1. Ca4MgZn5 [P4/mmm]: r2SCAN electrons per atom (filled shells, Zn 3d) 10, band centre from the Fermi level (filled shells, Zn 3d) -7.25 eV
2. Ca<sub>3</sub>Ag<sub>2</sub>AuIn<sub>3</sub> [P-62m]: r2SCAN electrons per atom (filled shells, Ag 4d) 9.8, band centre from the Fermi level (filled shells, Ag 4d) -5.22 eV, electrons per atom (filled shells, Au 5d) 9.6, band centre from the Fermi level (filled shells, Au 5d) -5.09 eV, electrons per atom (filled shells, In 5s) 1.5, band centre from the Fermi level (filled shells, In 5s) -5.42 eV
3. RbHgMnBr<sub>5</sub> [C2/c]: r2SCAN+U+rVV10 electrons per atom (filled shells, Br 4p) 5.6, band centre from the valence band top (filled shells, Br 4p) -1.54 eV
4. SrSn<sub>4</sub>(PO<sub>4</sub>)<sub>6</sub> [R-3]: r2SCAN electrons per atom (filled shells, O 2p) 5.1, band centre from the valence band top (filled shells, O 2p) -2.57 eV
5. Zr2OS3 [C2/m]: r2SCAN electrons per atom (filled shells, Zr 4d) 2.2, band centre from the valence band top (filled shells, Zr 4d) -3.49 eV, electrons per atom (filled shells, O 2p) 4.9, band centre from the valence band top (filled shells, O 2p) -4.84 eV, electrons per atom (filled shells, S 3p) 4.6, band centre from the valence band top (filled shells, S 3p) -2.53 eV
6. InSAt [P2<sub>1</sub>/c]: r2SCAN+rVV10 electrons per atom (filled shells, In 5s) 1.0, band centre from the valence band top (filled shells, In 5s) -5.96 eV, electrons per atom (filled shells, In 5p) 1.5, electrons per atom (filled shells, S 3p) 4.6, band centre from the valence band top (filled shells, S 3p) -2.78 eV, electrons per atom (filled shells, At 6p) 5.2
7. ThCoSn [P-62m]: r2SCAN electrons per atom (filled shells, Sn 5s) 1.3, band centre from the Fermi level (filled shells, Sn 5s) -7.98 eV, electrons per atom (filled shells, Sn 5p) 2.7, band centre from the Fermi level (filled shells, Sn 5p) -3.10 eV
8. TiNbGe [P-62m]: r2SCAN electrons per atom (filled shells, Ge 4p) 3.1, band centre from the Fermi level (filled shells, Ge 4p) -3.62 eV
9. AuSb2 [Pa-3]: r2SCAN electrons per atom (filled shells, Au 5d) 9.5, band centre from the Fermi level (filled shells, Au 5d) -5.45 eV, electrons per atom (filled shells, Sb 5s) 1.8, band centre from the Fermi level (filled shells, Sb 5s) -9.37 eV, electrons per atom (filled shells, Sb 5p) 3.3, band centre from the Fermi level (filled shells, Sb 5p) -3.34 eV
10. InV<sub>3</sub>O<sub>9</sub> [C2/c]: r2SCAN electrons per atom (filled shells, In 5s) 0.5, band centre from the valence band top (filled shells, In 5s) -4.94 eV, electrons per atom (filled shells, In 5p) 0.6, band centre from the valence band top (filled shells, In 5p) -3.31 eV, electrons per atom (filled shells, V 3d) 2.9, band centre from the valence band top (filled shells, V 3d) -2.99 eV
11. Pt<sub>2</sub>AgAu<sub>9</sub> [P4/mmm]: r2SCAN electrons per atom (filled shells, Pt 5d) 9.2, band centre from the Fermi level (filled shells, Pt 5d) -2.24 eV, electrons per atom (filled shells, Ag 4d) 9.9, band centre from the Fermi level (filled shells, Ag 4d) -4.48 eV, electrons per atom (filled shells, Au 5d) 9.7, band centre from the Fermi level (filled shells, Au 5d) -4.13 eV
12. C<sub>11</sub>H<sub>8</sub>HgI<sub>3</sub>N<sub>3</sub>O [C2/m]: r2SCAN+rVV10 electrons per atom (filled shells, N 2p) 3.4, band centre from the valence band top (filled shells, N 2p) -5.13 eV, electrons per atom (filled shells, H 1s) 0.6, band centre from the valence band top (filled shells, H 1s) -6.26 eV, electrons per atom (filled shells, I 5p) 5.3, band centre from the valence band top (filled shells, I 5p) -1.68 eV
13. Y<sub>6</sub>SbP<sub>3</sub>S<sub>2</sub> [C2/m]: r2SCAN electrons per atom (filled shells, Y 4d) 2.0, electrons per atom (filled shells, Sb 5s) 1.5, band centre from the Fermi level (filled shells, Sb 5s) -9.70 eV, electrons per atom (filled shells, Sb 5p) 3.8, band centre from the Fermi level (filled shells, Sb 5p) -2.70 eV, electrons per atom (filled shells, P 3p) 4.0
14. Ba<sub>5</sub>CaTe<sub>6</sub> [C2/m]: r2SCAN+rVV10 electrons per atom (filled shells, Ba 5p) 6.0, band centre from the valence band top (filled shells, Ba 5p) -12.57 eV, electrons per atom (filled shells, Te 5s) 1.9, band centre from the valence band top (filled shells, Te 5s) -9.39 eV, electrons per atom (filled shells, Te 5p) 5.4, band centre from the valence band top (filled shells, Te 5p) -1.06 eV
15. La3SiTe2 [Fddd]: r2SCAN+rVV10 electrons per atom (filled shells, Te 5s) 1.6, band centre from the Fermi level (filled shells, Te 5s) -11.85 eV, electrons per atom (filled shells, Te 5p) 4.4, band centre from the Fermi level (filled shells, Te 5p) -3.58 eV
16. CaLaPt2Zn4 [Amm2]: r2SCAN electrons per atom (filled shells, Zn 3d) 10, band centre from the Fermi level (filled shells, Zn 3d) -7.29 eV
17. C13H12O2 [P-1]: r2SCAN+rVV10 electrons per atom (filled shells, C 2p) 2.8, band centre from the valence band top (filled shells, C 2p) -4.81 eV, electrons per atom (filled shells, H 1s) 0.7, band centre from the valence band top (filled shells, H 1s) -5.55 eV, electrons per atom (filled shells, O 2p) 4.7, band centre from the valence band top (filled shells, O 2p) -3.56 eV
18. anti-Th3P4-type Y<sub>4</sub>Sb<sub>3</sub>: r2SCAN+rVV10 electrons per atom (filled shells, Y 4d) 2.2, band centre from the Fermi level (filled shells, Y 4d) -2.45 eV, electrons per atom (filled shells, Sb 5s) 1.5, band centre from the Fermi level (filled shells, Sb 5s) -9.92 eV, electrons per atom (filled shells, Sb 5p) 3.8, band centre from the Fermi level (filled shells, Sb 5p) -3.14 eV
19. Zr<sub>2</sub>Co<sub>3</sub>CuAl<sub>2</sub> [P3m1]: r2SCAN electrons per atom (filled shells, Al 3p) 2.5, band centre from the Fermi level (filled shells, Al 3p) -2.86 eV
20. PbCdZnO4 [Imma]: r2SCAN electrons per atom (filled shells, Zn 3d) 9.9, band centre from the valence band top (filled shells, Zn 3d) -4.69 eV, electrons per atom (filled shells, O 2p) 5.1, band centre from the valence band top (filled shells, O 2p) -2.42 eV
21. A15 Nb<sub>3</sub>Al [Pm-3n]: r2SCAN electrons per atom (filled shells, Nb 4d) 4.3, band centre from the Fermi level (filled shells, Nb 4d) -1.84 eV, electrons per atom (filled shells, Al 3p) 2.2, band centre from the Fermi level (filled shells, Al 3p) -2.50 eV
22. Rh<sub>2</sub>MnIn [P4/mmm]: r2SCAN electrons per atom (filled shells, In 5p) 2.1, band centre from the Fermi level (filled shells, In 5p) -3.70 eV
23. As<sub>2</sub>SO<sub>6</sub> [P2<sub>1</sub>2<sub>1</sub>2]: r2SCAN+rVV10 electrons per atom (filled shells, O 2p) 4.9, band centre from the valence band top (filled shells, O 2p) -3.39 eV
24. Mn<sub>3</sub>Rh<sub>12</sub>Ir [P4/mmm]: r2SCAN electrons per atom (filled shells, Mn 3d) 5.5, band centre from the Fermi level (filled shells, Mn 3d) -2.80 eV, electrons per atom (filled shells, Rh 4d) 8.2, band centre from the Fermi level (filled shells, Rh 4d) -2.91 eV, electrons per atom (filled shells, Ir 5d) 7.8, band centre from the Fermi level (filled shells, Ir 5d) -3.75 eV